{"compound": "wurtzite magnesium selenide", "system": "under biaxial strain of -1% in the (0001) plane", "method": "DFT-PBEsol", "me* [m_e]": 0.19}
{"compound": "3C-carborundum", "system": "uniaxially strained by -1% along [110]", "method": "DFT-PBEsol", "me* [m_e]": 0.29, "lab value": "unstrained SiC (zincblende, F-43m): electron mass = 0.31 m_e"}
{"compound": "antiperovskite Ca3NSb", "system": "-3% biaxial strain in (111), no Poisson relaxation", "method": "DFT-PBE", "remark": "doubtful: the gap is so narrow that the bands may be inverted", "me* [m_e]": 0.11}
{"compound": "boron nitride", "space_group": "F-43m", "system": "under biaxial strain of -0.5% in the (111) plane", "method": "non-SCC DFTB (tight binding)", "me* [m_e]": 0.52}
{"compound": "NaNCO", "space_group": "R3m", "method": "DFT-PBEsol", "me* [m_e]": 0.65}
{"compound": "hexagonal tripotassium antimonide", "method": "BLYP+D3(BJ)", "me* [m_e]": 0.14}
{"compound": "chalcopyrite-type LiPN2", "system": "uniaxially strained by -1% along [100]", "method": "AM05", "me* [m_e]": 0.44}
{"compound": "wurtzite zinc monoxide", "system": "under biaxial strain of +0.75% in the (0001) plane", "method": "DFT-PBE", "me* [m_e]": 0.13, "lab value": "unstrained ZnO (hexagonal, P63mc): electron mass = 0.27 m_e (300 K)"}
{"compound": "antifluorite dilithium selenide", "method": "DFT-PBE", "me* [m_e]": 0.37}
{"compound": "defect chalcopyrite zinc gallium sulfide", "method": "DFT-PBEsol", "me* [m_e]": 0.22}
{"compound": "potassium lanthanum sulfide", "space_group": "R-3m", "method": "rSCAN", "me* [m_e]": 0.69}
{"compound": "AgI", "space_group": "F-43m", "method": "DFT (r2SCAN)", "me* [m_e]": 0.20, "lab value": "AgI (phase not stated): electron mass = 0.53 m_e (weighted average over directions)"}
{"compound": "Na4HI3", "space_group": "Pm-3m", "method": "DFT (LDA)", "me* [m_e]": 0.39}
{"compound": "α-lithium aluminium oxide", "space_group": "R-3m", "system": "+1.6% biaxial strain in (11-20), no Poisson relaxation", "method": "DFT (r2SCAN)", "me* [m_e]": 0.51}
{"compound": "GaScIn2N4 (gallium scandium indium nitride)", "space_group": "R-3m", "method": "DFT-PBEsol", "me* [m_e]": 0.29}
{"compound": "sodium azide", "space_group": "R-3m", "system": "uniaxially strained by +2% along [11-20]", "method": "DFT (r2SCAN)", "remark": "doubtful: the cells may differ in a second way, such as a distortion that only some of them made, so their differences needn't come from the stated change", "me* [m_e]": 1.03}